Computed values

CoB (cobalt monoboride) (Pnma) by r²SCAN -> enthalpy of formation -0.29 eV per atom
LaNaSe2 (I41/amd) by r²SCAN+rVV10 -> enthalpy of formation -2.01 eV per atom
Sc3SiSb (P4/nmm) by r²SCAN -> enthalpy of formation -0.81 eV per atom
BiSb7Te12 (C2/m) by r²SCAN+rVV10 -> enthalpy of formation -0.15 eV per atom
Ga2Zr9C6 (C2/m) by r²SCAN -> enthalpy of formation -0.81 eV per atom
MgLiSbO4 (I-4) by r²SCAN -> enthalpy of formation -2.17 eV per atom
Cu2B2O3I2 (C2) by r²SCAN -> enthalpy of formation -1.47 eV per atom
AlTaO4 (aluminum orthotantalate) (P2/c) by HSE -> enthalpy of formation -3.03 eV per atom
MoTaCsSe2S2 (Pmm2) by r²SCAN+rVV10 -> enthalpy of formation -1.19 eV per atom
Cu6Mg3As4S12 (R3) by HSE -> enthalpy of formation -0.57 eV per atom
CuNi4Hf (F-43m) by r²SCAN -> enthalpy of formation -0.35 eV per atom
CaAlGeN3 (P21) by r²SCAN+rVV10 -> enthalpy of formation -1.15 eV per atom
Sc23GeSe24S24 (P1) by r²SCAN -> enthalpy of formation -1.63 eV per atom
TiAg2TeO6 (R3) by r²SCAN -> enthalpy of formation -1.48 eV per atom
Cs2KLuH6 (Fm-3m) by r²SCAN -> enthalpy of formation -0.41 eV per atom
TcV7Ta7BiO40 (Cm) by r²SCANh -> enthalpy of formation -2.63 eV per atom
Pd6Ac2Si (Fm-3m) by r²SCAN -> enthalpy of formation -0.86 eV per atom
ReZr3N6 (Cmc21) by r²SCAN -> enthalpy of formation -1.23 eV per atom
Ga6InNi8Nb (Pm-3m) by r²SCAN+rVV10 -> enthalpy of formation -0.30 eV per atom
TaAl6CuBa16Sb8S40 (Cm) by HSEsol -> enthalpy of formation -1.53 eV per atom
Y4Rh3Pt9 (I4/mmm) by r²SCAN -> enthalpy of formation -0.93 eV per atom
BeGa2O4 (R-3) by r²SCAN+rVV10 -> enthalpy of formation -2.37 eV per atom
AgPb3BiTe5 (Cm) by r²SCAN+rVV10 -> enthalpy of formation -0.34 eV per atom
HfGe2 (P6222) by r²SCAN+rVV10 -> enthalpy of formation -0.46 eV per atom
Mg3Cs4GeI12 (R-3m) by r²SCAN+rVV10 -> enthalpy of formation -1.32 eV per atom
NiIr3Si4 (Pm) by r²SCAN -> enthalpy of formation -0.69 eV per atom
GaAuTe2 (Pmc21) by HSE -> enthalpy of formation -0.31 eV per atom
Ti5ON4 (Immm) by r²SCAN -> enthalpy of formation -2.08 eV per atom
RuNi8 (I4/mmm) by r²SCAN -> enthalpy of formation 0.04 eV per atom
I-copper tungsten sulfide by r²SCANh -> enthalpy of formation -0.56 eV per atom
half-Heusler IrHfSb (F-43m) by r²SCAN -> enthalpy of formation -1.05 eV per atom
B11C12N9 (Pm) by r²SCAN -> enthalpy of formation -0.71 eV per atom